Compound	Space group	System	Functional	Remark	Result
isolated neutral P–La diatomic system	-	pair energy minus the sum of the isolated-atom energies, lowest state found	scalar-relativistic PBE0	not checked against measurements	potential energy of interaction with the atoms 1.2 Å apart 70.70 eV; potential energy of interaction with the atoms 1.3 Å apart 46.54 eV; potential energy of interaction with the atoms 1.4 Å apart 29.78 eV; potential energy of interaction with the atoms 1.5 Å apart 18.30 eV; potential energy of interaction with the atoms 1.6 Å apart 10.53 eV; potential energy of interaction with the atoms 1.8 Å apart 1.658 eV
amorphous mixed oxide of indium, gallium and zinc in the atomic proportions 1:1:4	-	O atom (bonded to 4 Zn at 1.95 to 1.99 Å), quenched structure 1, no defects	HSE06 on r2SCAN geometries	such values missed their lab check; a learned potential made the glass	electric quadrupole coupling constant C_Q of the O-17 nucleus 2.70 MHz
Y in place of Zr at the 180° domain wall on (100) in polar orthorhombic (Pca21) ZrO2	-	with the tetragonal pattern reversed and the polar layers in register, charge -1, defect at (0, 0, 0) of the non-polar parent's cell, one defect per 51 Å² of wall, wall moving with oxygen crossing the cation plane	r2SCAN+rVV10	not checked against measurements	pristine-wall migration barrier for the same area of wall 0.077 eV
aqueous Ge-H hydrolysis of the SiGe model cluster GeH(SiH3)F-H by H2O	-	associative reaction in pure water with 3 more waters included explicitly	PBE0-D3(BJ)/SMD//B3LYP-D4	this method missed its lab check; no saddle was found, so a constrained structure stands in for it	ΔG_TS1 relative to the sum of the isolated reactants (Ge–O bond making, T = 25 °C) 24.8 kJ/mol
isolated neutral S–V diatomic system	-	lowest-lying state found, classical elastic scattering, repulsive part of the interaction, V initially at rest, vs. S lab kinetic energy	scalar-relativistic r2SCAN	not checked against measurements	Sn at 163 eV 240 eV Å²; Sn at 489 eV 434 eV Å²; Sn at 1629 eV 688 eV Å²; Sn at 4888 eV 923 eV Å²
gas-phase reaction [ZnH(OiPr)]2 → 2 ZnH(OiPr)	-	-	a collision-limit estimate on PBE0-D3(BJ)	not checked against measurements	upper bound on log10(k∞/s⁻¹) at 200 °C 0.9; upper bound on log10(k∞/s⁻¹) at 300 °C 4.0; upper bound on log10(k∞/s⁻¹) at 400 °C 6.1
polar orthorhombic (Pca21) ZrO2 with Ba on 6.25% of the cation sites and compensating vacancies on 3.12% of the O sites	-	stress-free, one quasi-random Zr30Ba2O62 cell, uniform polarization reversal with oxygen crossing the cation planes, through Pbcm	HSE06 on r2SCAN+rVV10 geometries	-	theoretical energy gap (at the transition state) 4.92 eV
zinc blende Al0.83Sc0.17N with substitutional O on 12.5% of anions, charge-compensated by cation vacancies on 4.17% of the cation sublattice	-	cell and ions relaxed to zero stress, single Al38Sc8N42O6 SQS cell	GGA-PBEsol	the same calculation in HSE06 missed its lab check	theoretical energy gap (counting any defect levels) 2.74 eV
(0001) face of β-Si3N4 bearing 6.0 NH2 and 6.0 NH per 100 Å²	-	reaction N-H* + SiH2(NEt2)2 → N-SiH(NEt2)2* + H2 (first ligand exchange), A_cell = 1.50 nm²	r2SCAN+rVV10	-	H-H distance at the transition state (a bond that the reaction forms) 1.05 Å; TS bond length of the new Si-N bond 1.84 Å; saddle-point distance R(N···H) of the bond broken in the reaction 1.28 Å; saddle-point distance R(Si···H) of the bond broken in the reaction 1.86 Å; lower bound on the magnitude of the TS imaginary frequency 1263 cm^-1
Si-Si scission by HF(aq) (Si model cluster: Si(OH)3-SiH3)	-	6 added explicit waters, c(etchant) = 1 mol/L, along the associative path	PBE0-D3(BJ)/SMD//B3LYP-D4	this method missed its lab check; the change with temperature is unreliable	log10 of the per-bond transition state theory rate in s⁻¹ at 80 °C in 1 M etchant 0.2
acetylacetone (enol) adsorbed on Si0.5Ge0.5(100), with OH on each dimer's Si and H on its Ge, on alternate sides of the row	-	non-dissociative adsorption, θ = 0.82 nm⁻²	r2SCAN+rVV10	one random arrangement of the alloy; at best metastable, as a reacted form is lower in r2SCAN+rVV10	shortest H···O hydrogen-bond distance (surface O-H donor) 1.71 Å; largest change in d(C–O) from the free to the adsorbed molecule 0.013 Å; maximum adsorption-induced C–C bond length change -0.011 Å
a-InGaZnO4 (low density, 5.53 g/cc)	-	O atom (bonded to 1 In and 2 Ga at 1.81 to 2.18 Å), quenched structure 5, no defects	r2SCAN with semicore states	such values missed their lab check; a learned potential made the glass; the sign means little, as η is near 1	electric quadrupole coupling constant C_Q of the O-17 nucleus -4.09 MHz
TMS-functionalized SiO2(101) (α-cristobalite, 2.4 OTMS and 2.4 OH per nm²)	-	band of the bend of OH bonded to Si (mixed with the rock of CH3 bonded to Si; Si-O stretch of OH bonded to Si; 2 modes per cell), 1.6 nm² per periodic cell	rev-vdW-DF2	such values missed their lab check in r2SCAN+rVV10; one of several forms of this termination; less sure, as it couples to atoms that were held	ω_harm (intensity-weighted mean) 829 cm^-1
the gas-phase dissociation SnCpMe3 → SnMe3 + Cp	-	-	B2GP-PLYP-D3(BJ)//ωB97X-D3(BJ)	not checked against measurements	bond dissociation energy at 0 K 2.56 eV
isolated neutral F–Pt diatomic system	-	pair energy minus the sum of the isolated-atom energies, lowest state found	scalar-relativistic LDA	not checked against measurements; lacks spin-orbit coupling, which matters here	potential energy of interaction with the atoms 1.4 Å apart 1.482 eV; potential energy of interaction with the atoms 1.5 Å apart -1.972 eV; potential energy of interaction with the atoms 1.6 Å apart -3.783 eV
CCHCHCC on Al/Ir-terminated IrAl(110)	-	-	rev-vdW-DF2	-	shortest C–Al bond length between adsorbate and surface 2.00 Å; shortest C–Ir bond length between adsorbate and surface 2.03 Å; longest C–C bond in the adsorbed species 1.40 Å; internal C-H bond length of the adsorbate 1.09 Å
antipolar Pbca polymorph of HfO2 co-substituted with yttrium (6.25% of metal sites) and silicon (3.12% of metal sites) and compensated by oxygen vacancies (1.56% of oxygen sites)	-	cell and ions relaxed to zero stress, single Hf29Y2SiO63 SQS cell	r2SCAN+rVV10	not checked against measurements	pseudocubic short-axis length 5.014 Å; bpc (apc ≤ bpc ≤ cpc) 5.071 Å; longest pseudocubic lattice parameter 5.217 Å
hawleyite (CdS)	-	As(i), chemical potentials referenced to the elemental phases	rev-vdW-DF2 with HSE06 band edges	a lower state may be missing; not checked against measurements	energy of defect formation with the Fermi level at the gap centre 2.34 eV; most stable charge state with the Fermi level at midgap 1 e
polar orthorhombic Hf0.5Zr0.5O2 with both Sn substitution (6.25% of cation sites) and uncompensated O-site vacancies (3.12% of O sites)	-	fully relaxed, one Hf15Zr15Sn2O62 SQS, uniform switching through the tetragonal P4_2/nmc structure	HSE06 on r2SCAN+rVV10 geometries	the tetragonal structure is distorted	theoretical energy gap (at the transition state) 3.73 eV
SiCl4/GaN(10-10), clean surface	-	non-dissociative adsorption, θ = 1.01 nm⁻²	RPA+rSE@PBEsol//r2SCAN+rVV10	not checked against measurements; at best metastable, as a reacted form is lower in r2SCAN+rVV10	adsorbate binding energy Eb (more negative = stronger binding) -0.58 eV
Pb2ZrTiO6	R3m	Sb on Pb's site, on the 3a site with 9 O neighbours at a mean 2.77 Å, with the pure elements as reservoirs	HSE06 hybrid DFT	not checked against measurements	energy of defect formation with the Fermi level at the gap centre 0.10 eV; most stable charge state with the Fermi level at midgap 1 e; defect formation energy at the valence band maximum (q = +3) -3.20 eV; defect formation energy at the valence band maximum (q = +1) -1.86 eV; defect formation energy at the valence band maximum (q = 0) 1.44 eV
gas-phase silylation SiH(N(CH3)2)3 + SiH4 → CH3N(CH3)SiH(SiH3)N(CH3)CH3 + HN(CH3)2	-	-	ωB97X-D3(BJ)	-	Si–N bond distance (reacting bond, first reactant) 1.72 Å; Mayer bond order of the reacting Si-N bond in the first reactant 1.14; Hirshfeld atomic charge on silicon in reactant 1 0.41 e; second reactant's reacting H–Si bond length 1.48 Å; MBO of the reacting H–Si bond in reactant 2 0.96
the reaction Zr(CH3NCH2)(N(CH3)2)3* → Zr(N(CH3)2)3* + CH3NCH2* on Si-terminated ZrSi2(021) (axes c < a < b)	-	-	rev-vdW-DF2	this method puts whole depositions too far uphill	ΔrE for separately adsorbed species 0.08 eV
a single Ru adatom on Mo(110) with Sn in a quarter of its top layer	-	-	RPBE	not checked against measurements; the added element's arrangement is assumed	lowest hopping diffusion barrier 1.134 eV; activation barrier for atomic exchange between the adatom and the surface layer 0.753 eV